{"formula": "AlTeBr", "sg": "Pbca", "xc": "a calculation of effective masses (r2SCAN on HSE06+D3's structure, without spin-orbit coupling)", "energy of the lowest opposite-spin conduction state above the conduction band minimum [eV]": 0.00, "CB to CB+1 separation ΔE at the CBM k-point [eV]": 0.17, "closest approach in energy of the top valence band to the next lower band around the VBM [eV]": 0.00, "lowest hole effective mass in any crystal direction [m_0]": 1.38, "highest hole effective mass in any crystal direction [m_0]": 4.06, "magnitude of the exchange splitting of the valence band edge [eV]": 0.00}
{"formula": "orthorhombic HgTa₃O₇F₃", "sg": "#38", "xc": "a calculation of effective masses (r2SCAN on HSE06's structure, without spin-orbit coupling)", "energy of the lowest opposite-spin conduction state above the conduction band minimum [eV]": 0.00, "CB to CB+1 separation ΔE at the CBM k-point [eV]": 1.71, "closest approach in energy of the top valence band to the next lower band around the VBM [eV]": 1.17, "lowest hole effective mass in any crystal direction [m_0]": 1.16, "magnitude of the exchange splitting of the valence band edge [eV]": 0.00, "VB1–VB2 splitting at the VBM [eV]": 1.40}
{"formula": "Al2OSe2", "sg": "P-3m1", "xc": "a calculation of effective masses (r2SCAN on HSE06's structure, without spin-orbit coupling)", "energy of the lowest opposite-spin conduction state above the conduction band minimum [eV]": 0.00, "CB to CB+1 separation ΔE at the CBM k-point [eV]": 0.70, "closest approach in energy of the top valence band to the next lower band around the VBM [eV]": 0.00, "lowest hole effective mass in any crystal direction [m_0]": 0.69, "magnitude of the exchange splitting of the valence band edge [eV]": 0.00, "VB1–VB2 splitting at the VBM [eV]": 0.00}
{"formula": "orthorhombic ordered LiGe₀.₅Si₀.₅ON", "sg": "#31", "xc": "a calculation of effective masses (r2SCAN on HSE06's structure, without spin-orbit coupling)", "energy of the lowest opposite-spin conduction state above the conduction band minimum [eV]": 0.00, "CB to CB+1 separation ΔE at the CBM k-point [eV]": 1.60, "closest approach in energy of the top valence band to the next lower band around the VBM [eV]": 0.57, "lowest hole effective mass in any crystal direction [m_0]": 0.56, "magnitude of the exchange splitting of the valence band edge [eV]": 0.00, "VB1–VB2 splitting at the VBM [eV]": 0.72}
{"formula": "monoclinic Zr₃SnO₈", "sg": "#7", "xc": "a calculation of effective masses (r2SCAN on HSE06's structure, without spin-orbit coupling)", "energy of the lowest opposite-spin conduction state above the conduction band minimum [eV]": 0.00, "CB to CB+1 separation ΔE at the CBM k-point [eV]": 0.26, "closest approach in energy of the top valence band to the next lower band around the VBM [eV]": 0.11, "lowest hole effective mass in any crystal direction [m_0]": 1.56, "magnitude of the exchange splitting of the valence band edge [eV]": 0.00, "VB1–VB2 splitting at the VBM [eV]": 0.21}